At the r2SCAN level, Na5Tm4Si4O16F [I-4] shows a VB1–VB2 splitting of 0.00 eV.

According to r2SCAN, OS₃Zn₄ [No. 215] has a VB1–VB2 splitting of 0.00 eV.

According to r²SCAN+rVV10, C₃H₁₀CdCl₂O₂S [No. 33] has a VB1–VB2 splitting of 0.00 eV.

At the r2SCAN level, Ag2CdF4 [Cmmm] shows a VB1–VB2 splitting of 0.04 eV.

At the r²SCAN+rVV10 level, Cs2PbCeSe4 [P2/m] shows a VB1–VB2 splitting of 0.49 eV.

At the r²SCAN+rVV10 level, C₁₈H₂₀Au₂N₈ [No. 2] shows a VB1–VB2 splitting of 0.39 eV.

At the r2SCAN level, HZO (HfZrO₄) [No. 2] shows a VB1–VB2 splitting of 0.14 eV.

According to r²SCAN+rVV10, Cs3K3HgCl8 [R-3m] has a VB1–VB2 splitting of 0.00 eV.

At the r²SCAN+rVV10 level, Rb2TeSe4 [C2/m] shows a VB1–VB2 splitting of 0.38 eV.

According to r2SCAN, F₈Pb₂Zr [No. 62] has a VB1–VB2 splitting of 0.00 eV.

According to r2SCAN, CsH₆IrSr [No. 149] has a VB1–VB2 splitting of 0.00 eV.

At the r²SCAN+rVV10 level, C₁₃H₁₈N₂O₄ [No. 9] shows a VB1–VB2 splitting of 0.00 eV.

At the r²SCAN+rVV10 level, CsRbAgP [Ama2] shows a VB1–VB2 splitting of 0.42 eV.

According to r²SCAN+rVV10, KSe₃Si [No. 2] has a VB1–VB2 splitting of 0.22 eV.

At the r2SCAN level, sodium barium orthovanadate (NaBaVO₄) [No. 63] shows a VB1–VB2 splitting of 0.13 eV.

According to r²SCAN+rVV10, C10H10Br2O6 [Cc] has a VB1–VB2 splitting of 0.00 eV.

At the r²SCAN+rVV10 level, CsS₃ [No. 2] shows a VB1–VB2 splitting of 0.00 eV.

At the r2SCAN level, Li₂Sn(OH)₆·2H₂O [No. 14] shows a VB1–VB2 splitting of 0.00 eV.

At the r2SCAN level, CeS₄Th [No. 123] shows a VB1–VB2 splitting of 0.12 eV.

At the r2SCAN level, C₂LiN₄Sc [No. 60] shows a VB1–VB2 splitting of 0.00 eV.

According to r²SCAN+rVV10, SrYAgTe2S [Cmcm] has a VB1–VB2 splitting of 0.01 eV.

According to r²SCAN+rVV10, C₁₃H₁₂F₃IN₂ [No. 2] has a VB1–VB2 splitting of 0.06 eV.

At the r²SCAN+rVV10 level, C₁₄H₁₅BrN₂O [No. 2] shows a VB1–VB2 splitting of 0.00 eV.

According to r²SCAN+rVV10, C₇H₂ClF₃O₂ [No. 14] has a VB1–VB2 splitting of 0.00 eV.

According to r2SCAN, Ca₃LaP₃ [No. 198] has a VB1–VB2 splitting of 0.00 eV.

At the r2SCAN level, Au₂BaGeS₄ [No. 20] shows a VB1–VB2 splitting of 0.55 eV.

According to r2SCAN, NaPb2AlF8 [P-1] has a VB1–VB2 splitting of 0.51 eV.

According to r²SCAN+rVV10, Cd₂Cu₂Sb₄Sr₃ [No. 164] has a VB1–VB2 splitting of 0.00 eV.

According to r2SCAN, F₆K₂TlY [No. 146] has a VB1–VB2 splitting of 1.56 eV.

According to r²SCAN+rVV10, CuFrS₃Th [No. 63] has a VB1–VB2 splitting of 0.00 eV.

According to r²SCAN+rVV10, Cl₂F₅Sb [No. 2] has a VB1–VB2 splitting of 0.02 eV.

At the r2SCAN level, AgH₄K₃ [No. 44] shows a VB1–VB2 splitting of 0.00 eV.